Simulation summary

monoclinic Ba$_2$AlGe (P2$_1$/m) | r²SCAN | energy above the ground-state hull: 48 meV per atom | cohesive energy: 3.39 eV/atom | density of states at the Fermi level: 0.08 per eV per atom | γ$_{band}$: 0.72 mJ/(mol K²) | crystal density: 4.39 g/cm³
tetragonal YV$_2$Al$_4$ (I4/mmm) | r²SCAN | energy above the ground-state hull: 10 meV per atom
tetragonal BaMgBiSb (I4/mmm) | r²SCAN+rVV10 | energy above the ground-state hull: 0.0 meV per atom
orthorhombic Y$_3$MoO$_7$ (C222$_1$) | r²SCAN+U | energy above the ground-state hull: 4 meV per atom
orthorhombic Zr$_6$BCl$_{14}$ (Cmce) | r²SCAN | energy above the ground-state hull: 0.0 meV per atom | cohesive energy: 4.84 eV/atom
monoclinic GaWMoO$_6$ (Pc) | r²SCAN+U | energy above the ground-state hull: 39 meV per atom
monoclinic TiRh$_2$P$_{12}$ (C2/c) | r²SCAN | energy above the ground-state hull: 30 meV per atom
Ba6TeS4 (Cmcm) | r²SCAN+rVV10 | energy above the ground-state hull: 38 meV per atom | cohesive energy: 4.69 eV/atom | density of states at the Fermi level: 0.33 per eV per atom | γ$_{band}$: 8.6 mJ/(mol K²) | formation energy with SOC: -2.126 eV/atom